Computed values

Q: What does transition-state theory on r2SCAN+rVV10 give for the etch step (*O)2SiF2 + HF(g) → (*O)SiF3 + *OH (HF breaking the Si-O back bond; once the site has reacted with 1 HF) on amorphous SiO₂ with a surface concentration of 1.4 free –OH sites/nm² (site: Si, initial bonds: F 1.58 Å, F 1.58 Å, O 1.59 Å, O 1.61 Å, bond broken: 1.59 Å, cell area: 1.45 nm²) (remark: this method missed its lab check on barriers; one patch of a glass that a learned potential made; one site of one small amorphous model; the surface is metastable, as it has a lower form)?
A: The log₁₀[r(1 Torr, 25 °C)/s⁻¹] for reaction from the gas phase (r per free site) is -4.6, the log₁₀[r(1 Torr, 250 °C)/s⁻¹] for reaction from the gas phase (r per free site) is -1.7, the log₁₀[r(1 Torr, 600 °C)/s⁻¹] for reaction from the gas phase (r per free site) is -0.1, the decadic logarithm of the barrier-crossing rate constant in s⁻¹ from the adsorbed state at 25 °C is -3.2, the decadic logarithm of the barrier-crossing rate constant in s⁻¹ from the adsorbed state at 250 °C is 3.4 and the decadic logarithm of the barrier-crossing rate constant in s⁻¹ from the adsorbed state at 600 °C is 6.9.

Task: estimate the transition-state theory on r2SCAN+rVV10 result for the etch step (*Ge)2(*GeH)Ge(SH) + HCl(g) → (*Ge)(*GeH)GeCl(SH) + *GeH (HCl breaking the Ge-Ge back bond) on Ge(100)-(2×1) bearing one H and one SH per dimer, with the SH groups lined up along one side of the row (initial geometry of the site Ge: Ge–S 2.26 Å, Ge–Ge 2.45, 2.46 and 2.50 Å, 1.28 nm² in-plane cell) (remark: this method missed its lab check on barriers; a lower path may exist).
Answer: log10 of the rate of passing over the activation barrier in s⁻¹ per available site, gas reactant at 1 Torr, 25 °C -13.7, log10 of the rate of passing over the activation barrier in s⁻¹ per available site, gas reactant at 1 Torr, 250 °C -6.6, log10 of the rate of passing over the activation barrier in s⁻¹ per available site, gas reactant at 1 Torr, 600 °C -2.7, common logarithm of the elementary-step rate constant in s⁻¹ at 25 °C, referenced to the adsorbed state -8.5, common logarithm of the elementary-step rate constant in s⁻¹ at 250 °C, referenced to the adsorbed state 0.7 and common logarithm of the elementary-step rate constant in s⁻¹ at 600 °C, referenced to the adsorbed state 5.6

Task: estimate the transition-state theory on RPBE//r2SCAN+rVV10 result for the reaction O-H* + SiH3Cl → O-SiH3* + HCl (first ligand exchange) on hydroxylated HfO₂(1̄11) of the monoclinic phase, with 2.3 terminal and 2.3 bridging OH groups per nm² (computational cell spanning 1.31 nm^2) (remark: r2SCAN+rVV10 missed its lab check on barriers; a higher saddle may lie on the way; a lower path may exist; other bonds change too).
Answer: log10 of the pseudo-first-order rate constant (s⁻¹) for reaction of a free site with the gas at 1 Torr and 200 °C -6.5, log10 of the pseudo-first-order rate constant (s⁻¹) for reaction of a free site with the gas at 1 Torr and 300 °C -4.9 and log10 of the pseudo-first-order rate constant (s⁻¹) for reaction of a free site with the gas at 1 Torr and 400 °C -3.8

Q: What does transition-state theory on rev-vdW-DF2//r2SCAN+rVV10 give for the reaction Si-H* + SiH3(NMe2) → Si-SiH3* + HNMe2 (ligand exchange on a hydrogen-ended surface) on Si(100)-(2×1), with one H on each dimer atom (1.18 nm² cell) (remark: not checked against measurements)?
A: The log10 of the pseudo-first-order rate constant (s⁻¹) for reaction of a free site with the gas at 1 Torr and 100 °C is -7.7, the log10 of the pseudo-first-order rate constant (s⁻¹) for reaction of a free site with the gas at 1 Torr and 200 °C is -6.0, the log10 of the pseudo-first-order rate constant (s⁻¹) for reaction of a free site with the gas at 1 Torr and 300 °C is -4.8, the log10 of the pseudo-first-order rate constant (s⁻¹) for reaction of a free site with the gas at 1 Torr and 400 °C is -4.0, the decadic logarithm of the unimolecular rate constant (s⁻¹) for reaction of the adsorbed complex at 100 °C is -0.9 and the decadic logarithm of the unimolecular rate constant (s⁻¹) for reaction of the adsorbed complex at 200 °C is 1.7.

Q: What does transition-state theory on RPBE//r2SCAN+rVV10 give for the reaction O-H* + AsCl3 → O-AsCl2* + HCl (first ligand exchange) on α-Al₂O₃(0001) bearing 15.3 bridging OH per nm² (hydroxylated) (computational cell spanning 1.37 nm^2) (remark: r2SCAN+rVV10 missed its lab check on barriers)?
A: The log10 of the pseudo-first-order rate constant (s⁻¹) for reaction of a free site with the gas at 1 Torr and 200 °C is -9.0, the log10 of the pseudo-first-order rate constant (s⁻¹) for reaction of a free site with the gas at 1 Torr and 300 °C is -7.3 and the log10 of the pseudo-first-order rate constant (s⁻¹) for reaction of a free site with the gas at 1 Torr and 400 °C is -6.1.

Q: What does transition-state theory on RPBE//r2SCAN+rVV10 give for the etch step H(g) → H (on its neighbour Si), with the surface's Si-Si parted (the first reaction of H• near the Si-Si back bond of (*Ge)(*GeCl)(*Si)SiCl) on Si₀.₅Ge₀.₅(100)-(2×1) with one Cl per dimer atom (in-plane supercell area: 1.22 nm2) (remark: r2SCAN+rVV10 missed its lab check on barriers; a lower path may exist; another bond may react more easily; one random arrangement of the alloy; semilocal DFT tends to lower or remove radicals' barriers; the saddle may be that of another motion)?
A: The log10 of the rate of passing over the activation barrier in s⁻¹ per available site, gas reactant at 1 Torr, 25 °C is 1.4, the log10 of the rate of passing over the activation barrier in s⁻¹ per available site, gas reactant at 1 Torr, 250 °C is 3.1 and the log10 of the rate of passing over the activation barrier in s⁻¹ per available site, gas reactant at 1 Torr, 600 °C is 4.0.

Q: What does transition-state theory on HSE06-D3(BJ)//r2SCAN+rVV10 give for the etch step (*N)2(*NH)SiH + HCl(g) → (*N)2(*NH)SiCl + H2(g) (HCl replacing H) on β-Si₃N₄(0001) surface with 6.0 NH₂ groups and 6.0 NH groups per nm² (lateral cell size: 1.50 nm²) (remark: r2SCAN+rVV10 missed its lab check on barriers; a higher saddle may lie on the way)?
A: The log₁₀[r(1 Torr, 250 °C)/s⁻¹] for reaction from the gas phase (r per free site) is -5.7 and the log₁₀[r(1 Torr, 600 °C)/s⁻¹] for reaction from the gas phase (r per free site) is -2.1.

Q: What does transition-state theory on ωB97M-V//r2SCAN+rVV10 with a CCSD(T) cluster correction give for the reaction C2H2(g) → C2H2* (addition to dangling bonds; one C atom bonds to the bare site) at a bare C atom on otherwise H-covered diamond(001)-2×1 (a neighbouring C bears H, 1.01 nm² cell) (remark: r2SCAN+rVV10 missed its lab check on barriers)?
A: The log10 of the gas-surface reaction rate in s⁻¹ per free site at a reactant gas pressure of 1 Torr and 700 °C is 2.9, the log10 of the gas-surface reaction rate in s⁻¹ per free site at a reactant gas pressure of 1 Torr and 900 °C is 3.1 and the log10 of the gas-surface reaction rate in s⁻¹ per free site at a reactant gas pressure of 1 Torr and 1100 °C is 3.2.